DFT results

Task: estimate the r2SCAN+rVV10 result for [AlMe2Cl]2 adsorbed on α-cristobalite SiO2(101) with 4.9 single silanols per nm² (coverage 0.61 per nm², intact) (remark: partly dissociated, with a bond stretched by over 18%).
Answer: distortion energy of the surface on adsorption 0.50 eV, ΔE_def of the adsorbate 1.42 eV, interaction energy (E_int) of the distorted fragments, adsorbate and surface -2.87 eV and E_ads,nl (nonlocal dispersion part of the adsorption energy) -0.43 eV